Simulation summary

With PBE0-D3(BJ)//ωB97X-D3(BJ), we obtain for the product complex for the gas-phase ligand-exchange reaction Pt(CH3)2(CO)2 + AlH3 → PtH(CH3)(CO)2 + AlH2(CH3) (singlet) (remark: not checked against measurements) an enthalpy at 298 K relative to the separated reactants of -91.1 kJ/mol.
With r2SCAN with a full core hole, we obtain for an O atom (neighbours In at 2.15 Å (which has 6 O), In at 2.18 Å (6 O), Zn at 2.20 Å (5 O), In at 2.24 Å (6 O)) in amorphous In-Ga-Zn-O (In:Ga:Zn = 4:1:1) (defect-free, quenched sample 6, 1 eV broadening, energy scale calibrated to ZnO's measured peak) (remark: such values missed their lab check; a learned potential made the glass) an onset of the O K-edge absorption (where the cross-section reaches 0.25 Mb) of 531.95 eV, a centroid of the O K-edge absorption (over 528 to 548 eV) of 537.85 eV, a peak energy of the O K-edge absorption (1st of 2 peaks) of 533.9 eV and a peak energy of the O K-edge absorption (2nd of 2 peaks) of 538.0 eV.
With LDA, we obtain for Ga/V co-doped tetragonal HfO2 (P42/nmc) with 9.38% Ga and 9.38% V on the cation sites (stress-free, one quasi-random Hf26Ga3V3O64 cell) (remark: not checked against measurements; the tetragonal cell is distorted, and is tetragonal only on average) a shortest edge of the pseudocubic cell of 4.968 Å, a middle edge of the pseudocubic cell of 4.984 Å and a longest edge of the pseudocubic cell of 5.176 Å.
With HSE06, we obtain for a pair made of a Li atom occupying an Al lattice site and a Ca atom occupying an Al lattice site in wurtzite AlN (charge -2, spin 1/2, about Cs symmetry, nucleus: Li with 4 N at 1.98 to 2.07 Å, part of the defect, 2.07 Å from the atom with the most spin) an isotropic ⁷Li hyperfine coupling a of -3.50 MHz, an axial ⁷Li hyperfine coupling b (A∥ = a + 2b) of 2.60 MHz, a quadrupole coupling eQVzz/h of ⁷Li of -0.20 MHz, a field-gradient asymmetry η of 0.34 and a net spin on the atom (in its Voronoi cell) of 0.003 electrons.
Calculations on a free-standing (100) film of 8 cation layers cut from tetragonal (P42/nmc) Hf0.5Zr0.5O2 (indexed on a 3.6 × 3.6 × 5.2 Å cell, Hf and Zr in alternate planes, with 3 NH3 taken up on each face per 37 Å² cell) with r2SCAN on r2SCAN+rVV10 geometries (remark: not checked against measurements) yield a surface energy (mean of both faces, relative to the crystal and free NH3 at 0 K) of 0.30 J/m², an energy relative to the bulk monoclinic (P21/c) phase and free NH3 at 0 K of 200.4 meV per cation and an energy of the crystal that it was cut from relative to the bulk monoclinic (P21/c) phase of 113.7 meV per cation.
With r2SCAN, we obtain for Mn on an interfacial Si site (coincidence interface, Si-terminated CoSi2(111) / Ru(0001)) (most stable site, one solute atom per 0.86 nm², matched at 7:13 surface cells, rotated by 5.2°, Ru strained by 2% and 2%) (remark: an idealized interface, with no sites tried inside the Ru) a shortest Mn-Co distance from the solute of 2.36 Å, a shortest Mn-Si distance from the solute of 2.63 Å, a shortest Mn-Ru distance from the solute of 2.70 Å, a Bader charge of the Mn solute of 0.70 e, a Hirshfeld magnetic moment of the Mn solute of 3.33 μB and a Voronoi volume of the Mn solute of 13.2 Å³.
With PBE0-D3(BJ)//ωB97X-D3(BJ), we obtain for the gas-phase dissociation SnMe3(NiPr2) → SnMe2(NiPr2) + CH3 (remark: not checked against measurements) a bond dissociation energy at 0 K of 2.71 eV.
With r2SCAN, we obtain for He migration by the interstitial mechanism in zinc-blende GaAs (space group F-43m) (path: the lowest for long-range travel, charge 0) a migration barrier of 0.69 eV.
With ωB97M-V/SMD//B3LYP-D4, we obtain for the first intermediate in the aqueous cleavage of the In-O bond of In(OH)2(H2O)-OSi(OH)3 (a cluster model of a silicate of In) by HF2⁻ (3 further explicit waters, etchant at 1 mol/L, a path on which the metal first binds the new group; at this point: with the bond whole and a new group other than water on the metal) a In-O Wiberg bond order (bond to the leaving group) of 0.40, an intrinsic atomic orbital charge on the central In of 1.59 e, an intrinsic atomic orbital charge on the leaving O of -1.06 e and a In-F Wiberg bond order (new bond) of 0.43.
Calculations on scission of a ring bond in cyclo[C(CHC)CH(O)CHCCH]*, yielding CHCCHCH(O)CCHC*, on Rh(100) with harmonic transition-state theory on RPBE//rev-vdW-DF2 yield a log10 of the forward rate constant in s⁻¹ (200 °C) of 6.4, a log10 of the forward rate constant in s⁻¹ (300 °C) of 7.6, a log10 of the forward rate constant in s⁻¹ (400 °C) of 8.5 and a log10 of the backward rate constant in s⁻¹ (300 °C) of 2.2.
With LC-ωPBE-D3(BJ)/SMD//B3LYP-D4, we obtain for the breaking of the Si-Ge bond in a cluster model of SiGe, Si(GeH3)(OH)2-GeH3, on reaction with OH⁻ in the aqueous phase (no further explicit waters, etchant at 1 mol/L, associative path) (remark: this method missed its lab check; with so few waters the barrier may be far off; ωB97M-V's barriers for Ge and SiGe are far above those from measured etch rates) a Gibbs energy barrier at 25 °C (largest rise from the reactants or any minimum reached first) of 57.9 kJ/mol and a log10 of the Eyring rate per bond in s⁻¹ (25 °C, 1 mol/L of etchant) of 2.6.
Calculations on a P vacancy with added H near the interface of Al2O3 on In-terminated InP(001) (2.0 Å into the InP from interface 1, the upper cation-terminated (001) face of InP against Al2O3) with r2SCAN (remark: one site in one model; one charge is only metastable; the passivant doesn't stay bonded at the defect; includes a wider rearrangement of the stack; its depth differs with its charge; the same calculation in HSE06 missed its lab check) yield a transition level above valence band of InP (+2/+1) of 1.16 eV.
With harmonic transition-state theory on r2SCAN+rVV10//rev-vdW-DF2, we obtain for the reaction Ru(CH3)Cp(CO)2* → RuCp(CO)2* + CH3* on Ru(0001) precovered with 10.1 O per nm² (1.59 nm² cell) (remark: the same calculation in rev-vdW-DF2 missed its lab check on clean surfaces' barriers; may be too fast, as any rise to the separated fragments isn't counted) a log10 of the forward rate constant in s⁻¹ (200 °C) of -1.6, a log10 of the forward rate constant in s⁻¹ (300 °C) of 1.2 and a log10 of the forward rate constant in s⁻¹ (400 °C) of 3.2.
Calculations on a Ga atom (bonded to 4 O at 1.83 to 1.88 Å) (the lower in coupling of 2 such) in a-GaZnO (Ga:Zn = 1:1) (defect-free, quenched sample 3) with HSE06 on r2SCAN geometries (remark: such values missed their lab check; a learned potential made the glass) yield a quadrupole coupling C_Q of ⁷¹Ga of 10.9 MHz.
Calculations on the reaction H2O(g) → O(surface) + H2(g) on 8.8 O per nm² adsorbed on fully H-capped Ge(110) (one H on every topmost Ge) (1.36 nm² cell) with HSE06//r2SCAN+rVV10 (remark: r2SCAN+rVV10 missed its lab check on metals) yield a mean reaction energy (from zero up to this coverage) of -0.02 eV.
Calculations on migration of the O interstitial in TaN (space group P-62m) (on the way O takes a site of N and pushes that atom out, in the slowest direction, along [001]) with PBEsol + harmonic transition-state theory on rescaled r2SCAN geometries and vibrations (remark: not checked against measurements; a lower path may have been missed) yield a log10 of the diffusivity in m²/s (100 °C) of -69.5, a log10 of the diffusivity in m²/s (400 °C) of -40.9, a log10 of the diffusivity in m²/s (800 °C) of -27.6, an activation energy of diffusion (Arrhenius slope at 400 °C) of 4.77 eV and a log10 of the diffusion prefactor D0 in m²/s (400 °C) of -5.2.